transfer of one hydrogen atom from CH₃CH₂OH* to the surface, leaving CH₃CH₂O*, on Ru(0001) initially covered with 1.9 Cp rings/nm², simulation cell of 1.59 nm² in the surface plane by harmonic transition-state theory on rev-vdW-DF2 (remark: this method missed its lab check on clean surfaces' barriers; any barrier to entering the layer is left out) -> log₁₀ of the reaction probability per gas-surface collision at 300 °C, without blocking by the layer -0.9
non-crystalline In-Ga oxide of metal composition In:Ga = 1:1, In atom (bonded to 5 O; 3.72 Å from the defect) at interstitial H (charge -1; as H on metal; nearest metals Ga at 1.7 Å, In at 2.0 Å, Ga at 2.7 Å, In at 3.3 Å and In at 3.3 Å) by r2SCAN meta-GGA (remark: such values missed their lab check, which had only other elements; a learned potential made the glass; usually not the lowest form at this charge) -> ¹¹⁵In quadrupolar coupling constant C_Q 245 MHz, EFG tensor asymmetry 0.05
Si–N bond cleavage in Si(NH₂)₃-N(CH₃)₂ (a cluster model of SiCN) by F⁻ in aqueous solution, with 3 extra explicit water molecules and 1 M etchant, via an associative route by LC-ωPBE-D3(BJ)/SMD//B3LYP-D4 (remark: this method missed its lab check) -> Gibbs free energy of the reactant complex relative to the separated reactants at 25 °C 32.0 kJ/mol, first transition-state free energy referenced to the reactants at infinite separation (silicon–fluorine bond formation, 25 °C) 77.1 kJ/mol, ΔG(INT1, adduct) at 25 °C relative to separated reactants 62.0 kJ/mol, ΔG(IM2) relative to isolated reactants (adduct, T = 25 °C) 38.6 kJ/mol, relative Gibbs energy of TS3 (Si-N scission, 25 °C, separated reactants = 0) 60.6 kJ/mol, ΔG(separated reactants → product complex) at 25 °C 1.9 kJ/mol
polar orthorhombic HfO₂ [Pca2₁], v_O defect, charge +1, spin 1/2, on the O site with 3 Hf at a mean 2.10 Å, about C1 symmetry, nucleus: Hf with 6 O at 2.10 to 2.20 Å, with the most spin by r2SCAN on HSE06 geometries (remark: the electron may be partly the host's own) -> integrated spin magnetization in the atom's Voronoi volume 0.254 electrons
β-SiC, Pd_Si defect, defect charge +2, carrier-phonon scattering not included by r2SCAN + T-matrix and Boltzmann transport (remark: this method missed its lab check on dopants that give free carriers; the defect's scattering is probably a little low; may not be converged in the phonon mesh; rough, as it's largely extrapolated to long waves) -> κ_lat(300 K) at a defect concentration of 1×10²¹ cm⁻³ 70.5 W/m·K
TaAl3 [I4/mmm], D022 structure, in tension along [001], other stresses relaxed by RPBE (remark: not checked against measurements; in r2SCAN an instability sets in before the peak) -> engineering tensile strain at peak stress 25 %
amorphous SiCN:H dielectric whose H atomic fraction is 39% (represented by Si₃₆N₂₂C₂₈H₅₄), reaction Si-CH3 + CH3OH → Si-OCH3 + CH4 of one molecule with one Si-CH3 bond, one site picked for a low-lying TS, d(Si–C) = 1.86 Å, attacked Si bound to 2 N + 2 C, leaving C to 3 H + 1 Si, ∠Si–C–X = 110°, 111°, 112° by r2SCAN on r2SCAN+rVV10 geometries (remark: barely checked against measurements; the glass is a bond-switching model; probably about 0.2 eV too low, to judge by coupled cluster on molecules) -> ΔE‡ (relative to the separated gas molecule and glass) 1.58 eV, energy barrier relative to the most stable pre-reaction complex at the bond 1.73 eV
Mo at the coincidence interface of Rh(111) with Al-terminated α-Al2O3(0001), one solute atom per 0.75 nm², matched at 3:1 surface cells, rotated by 30°, Al2O3 strained by -2.2% and -2.2% by r2SCAN meta-GGA (remark: not checked against measurements; an idealized interface, with no sites tried inside the Al2O3; the cell's two interfaces act on each other across the thin layer; the host has moments that may be an artifact) -> surface segregation energy E_seg^surf relative to substitution in bulk Rh, solute on the Rh fracture surface (negative if bound) -0.36 eV
model SiOCH: methylated a-SiO₂, 2.8 Si-CH₃ nm⁻², 1.4 OH nm⁻², bis(cyclopentadienyl)cobalt adsorbed, cell footprint 1.45 nm², gas pressure set to 10 Pa by transition-state theory on optB88-vdW//r2SCAN+rVV10 (remark: not checked against measurements; one patch of a glass that a learned potential made; the slab may have a lower form) -> log10 of the equilibrium site occupancy (fraction of sites) by the intact molecule at 250 °C, neglecting reactions -6.1
ferroelectric LiTaO3 [R3c], C on Ta's site, with the pure elements as reservoirs by HSE06 hybrid DFT (remark: a hybrid suits this metal reservoir poorly; not checked against measurements) -> energy of defect formation with the Fermi level at the gap centre 7.85 eV, equilibrium charge state for a mid-gap Fermi level -1 e, defect formation energy ΔHD,q (q = +3, EF = EV) 3.37 eV, defect formation energy ΔHD,q (q = -1, EF = EV) 10.59 eV
isolated nitrogen adatom on an unsupported 2H-MoSe₂ monolayer by HSE06 hybrid DFT (remark: the same atoms are lower as another defect; not checked against measurements) -> neutral-state formation energy with gaseous N₂ as the reference phase 4.75 eV
gaseous Ge(dmamp)2, name: bis(1-dimethylamino-2-methyl-2-propoxo)germanium by ωB97M-V//ωB97X-D3(BJ) (remark: not checked against measurements) -> vertical ionization energy 7.19 eV, adiabatic ionization energy 6.39 eV
wurtzite GaN with Mg on 8.33% of the cation sites and Ti on 8.33% of the cation sites, stress-free, one quasi-random Ga40Mg4Ti4N48 cell, lowest unconstrained path found for polarization reversal in 48 formula units by r2SCAN meta-GGA (remark: not checked against measurements) -> polarisation switching barrier 97.2 meV per formula unit
beta-Ga2O3 [C2/m], Sn on Ga's site, octahedral Ga site, charge +1 by r2SCAN meta-GGA -> Sn displacement from the ideal lattice site 0.02 Å
decomposition of surface-bound CHCHCCHO to surface-bound CHCHCCO and hydrogen adatom on Cu(111) by optB88-vdW//rev-vdW-DF2 (remark: not checked against measurements) -> ΔE_rxn (species adsorbed separately) 0.40 eV
AlH3(N(CH3)3) adsorbed on Al-terminated γ-TiAl(110) by optB88-vdW//rev-vdW-DF2 (remark: the same calculation in rev-vdW-DF2 missed its lab check on binding energies) -> adsorption free energy in the harmonic approximation at 200 °C and 10 Pa -0.47 eV, adsorption free energy in the harmonic approximation at 300 °C and 10 Pa -0.19 eV, adsorption free energy in the harmonic approximation at 400 °C and 10 Pa 0.08 eV